| crystal | case | method | remark | result |
|---|---|---|---|---|
| SiH2(CF3) + H channel of gas-phase SiH3(CF3) dissociation | - | r2SCAN-D4//ωB97X-D3(BJ) | not checked against measurements | energy required to break the bond at T = 0 K 3.76 eV |
| non-crystalline In–Ga–Zn oxide with [In]:[Ga]:[Zn] = 3:1:2 | O atom (bonded to 3 In and 1 Zn; 3.40 Å from the defect) at an O vacancy (charge +2; the missing O was bonded to 2 In and 1 Zn; nearest metals Zn at 2.0 Å, In at 2.3 Å, In at 2.6 Å, Ga at 3.2 Å and Zn at 3.3 Å) | HSE06 on r2SCAN geometries | such values missed their lab check; a learned potential made the glass | C_Q (e²qQ/h) of ¹⁷O -1.33 MHz |